First-principles data

[r²SCAN] a-SiO₂/a-InGaZnO₄ interface with a nearby oxygen vacancy, layer: amorphous InGaZnO₄, distance from interface 2: 1.2 Å, bonded atoms: 3 In (remark: one site in one model; an unsure charge correction; the same calculation in HSE06 missed its lab check): effective U for charge state 0 = 1.52 eV
[r²SCAN] O interstitial in an amorphous In-Zn mixed oxide (In:Zn = 1:3 by moles of metal), at a site where it rests at charge 0 as a peroxide ion, with O bonded to Zn at 1.94 Å, Zn at 2.08 Å, Zn at 2.15 Å, and O bonded to Zn at 1.99 Å, Zn at 2.14 Å, Zn at 2.29 Å (remark: a learned potential made the glass; not checked against measurements, and a related check on crystals missed; a single hole may be bound too weakly; one site in one model; includes a lasting rearrangement of the glass; a lower form of another sort isn't counted): effective U parameter (correlation energy) = -0.62 eV
[r²SCAN] molecular O₂ trapped interstitially in an amorphous In/Ga/Zn oxide, In:Ga:Zn = 2:1:2, site adjoining a void, optimized at q = 0 to O₂ of spin multiplicity 3, one O with a 2.36 Å bond to Zn, the other with no M–O bond (remark: a learned potential made the glass; not checked against measurements, and a related check on crystals missed; one site in one model; in a larger cell the conduction band may take its electrons): effective U parameter (correlation energy) = 0.23 eV
[TASK] oxygen vacancy (V_O) in the vicinity of the Al₂O₃/GaN(0001) interface, 0.8 Å from interface 1 into the amorphous Al₂O₃ layer, Ga-polar GaN(0001) in contact with a-Al₂O₃, site with 2 Al, 1 Ga nearest neighbours (remark: one site in one model; a lower structure may be missing; the same calculation in HSE06 missed its lab check): effective U for charge state +1 = -0.52 eV
[HSE06+D3(BJ)] O vacancy near the interface of a-HfO₂ on ML WSe₂, layer: amorphous HfO₂, distance from interface 2: 1.5 Å, bonded atoms: 3 Hf (remark: one site in one model; a nearby site is lower; a lower state of another sort isn't counted; a lower structure may be missing; this method missed its lab check): effective U for charge state +1 = 0.01 eV
[DD-PBE0] a-InGaZnO (In:Ga:Zn = 5:1:3) with one O atom replaced by N, O site, first coordination shell in the undefected structure: 2 Zn (1.91, 1.99 Å) + 1 In (2.25 Å) (remark: a learned potential made the glass; not checked against measurements, and a related check on crystals missed; a single hole may be bound too weakly; one site in one model): effective U parameter (correlation energy) = -0.50 eV
[TASK] interstitial H near the interface of amorphous Al2O3 on amorphous SiO2, 0.3 Å into the amorphous SiO2 from interface 2, bonded to 1 O at charge +1, bonded to 1 Al at charge -1 (remark: one site in one model; the H stays a proton, with its electrons on the stack's own atoms; the same calculation in HSE06 missed its lab check): effective U for charge state 0 = -2.76 eV
[HSE] a-InGaZnO (In:Ga:Zn = 1:4:1) with one O atom replaced by N, mean over 6 sites with 3 Ga around the replaced O (remark: a learned potential made the glass; not checked against measurements, and a related check on crystals missed; a single hole may be bound too weakly): effective U parameter (correlation energy) = -0.33 eV